Simulation summary

crystal; space group; system; theory; remark; result
TaPt intermetallic; P4/mmm, No. 123; (101) facet, 9.2 Å film; MGGAC; -; density of states within about 0.2 eV of the Fermi energy 0.750 states/eV per atom
PtPd3Bi8 intermetallic; R-3, No. 148; Ag atom occupying a Bi lattice site (AgBi) (next to 1 Bi and 3 Pd), 1 in 16; r2SCAN+SOC; doubtful: it includes the strain energy of another functional's geometry; ΔE_sub 0.96 eV
barium platinum antimonide (BaPt2Sb2); C2/m, No. 12; (110) facet, 19.1 Å film; HSE03; doubtful: it includes the strain energy of another functional's geometry; surface energy σ 0.59 J m-2
mercury manganese fluoride (HgMnF6); R-3, No. 148; neutral vacancy on the F sublattice (VF), 32-atom cell; DD-r2SCANH; -; "calculated widest gap in the density of states around EF 4.517 eV; calculated ε(lowest unoccupied) − ε(highest occupied) 4.517 eV; net spin magnetic moment per cell 13 μ_B; largest local spin magnetic moment μ_spin 3.440 μ_B"
Ti3Ni intermetallic; -; (001)-oriented film, about 8 Å thick, with Cu for the outermost Ni; PBEsol; -; "mean nearest-neighbour distance 2.501 Å; out-of-plane distance between the outermost atoms 6.163 Å; substituent–host NN distance in the slab 2.509 Å"
S1 Te1 W1; Imm2, No. 44; two-dimensional (2D) nanosheet, 2 layers; r2SCAN+D3(BJ); -; electron affinity (EA) 3.77 eV
WMo2VTe8; P1; neutral Te-on-Mo antisite (site 1 of 2), 24-atom cell, from the pure elements; r2SCAN+rVV10; -; defect formation enthalpy ΔHf 3.40 eV
PtAu8Ag6 intermetallic; R-3, No. 148; -; v2-sregTM; -; density of states within about 0.4 eV of the Fermi energy 0.272 states/eV per atom
Sr2P2O7; C2/m; (110) surface, 11.4 Å film; HSE12s; -; calculated electronic band gap 5.93 eV
ordered Ba0.5Ca1.5Ge; Pmc21, No. 26; (010) facet, 9.0 Å film; HSE06; -; "mean nearest-neighbour distance 3.068 Å; slab thickness d between the centres of the outermost atoms 7.391 Å; shortest nearest-neighbor distance 3.010 Å"
calcium nickel silicide (CaNi4Si2); I4/mcm, No. 140; (101) facet, 10.1 Å film; PBEsol; doubtful: the cells may differ in a second way, such as a distortion that only some of them made, so their differences needn't come from the stated change; work function Φ 3.74 eV
Ti4IrCu intermetallic; -; (110)-oriented film, about 8 Å thick; HSE06; -; work function Φ 4.12 eV